Computed values

Calculations on Ca2HfS4 [No. 55] with r²SCAN yield a CBM effective mass of 0.58 m_0. With HSE, we obtain for NaCdPS4 [I-4] a CBM effective mass of 0.40 m_0. With r2SCAN+D3(BJ), we obtain for C7H3BrN4 [No. 4] (under 1.5 GPa pressure) a CBM effective mass of 3.06 m_0. Calculations on C8H8OSe2 [No. 2] (under 1 GPa pressure) with rVV10 (remark: doubtful) yield a CBM effective mass of 3.26 m_0. With GGA-PBEsol, we obtain for Ca3Sc3Sn2TaO14 [No. 150] (under 3 GPa pressure) a CBM effective mass of 0.55 m_0. With r²SCAN, we obtain for Ga4AlP2As3 [No. 44] ((010) in-plane biaxial strain of +2.4%, no out-of-plane cell relaxation) a CBM effective mass of 0.08 m_0. With mBJ, we obtain for TiSiO4 [Cmmm] a CBM effective mass of 1.09 m_0. With GGA-PBEsol, we obtain for Ga2AlP3 [No. 8] (under biaxial strain of +1% in the (010) plane) a CBM effective mass of 0.28 m_0.